First-principles data

crystal & space group & system & theory & remark & result \\
\hline
Zn2SnSiP4 & I-4 & indium substitutional on silicon, on 1 of 5 sublattice sites & r²SCAN+rVV10 & - & substitution energy E_sub 1.0 eV \\
intermetallic WIr2Co & Ama2 & - & MACE-MPA-0 (machine-learned potential) & - & E_form -0.2 eV per atom \\
sodium silver thallium selenide NaAg2TlSe2 & P-3m1 & bromine substitutional on selenium, on 1 of 18 sublattice sites & r²SCAN & doubtful & substitution energy E_sub 0.2 eV \\
SrCuNiP2 & I-4m2 & Co substituting for Ni, 1 in 5 & mBEEF & - & density of states N(E) averaged over approximately EF ± 0.4 eV 0.375 states/eV per atom \\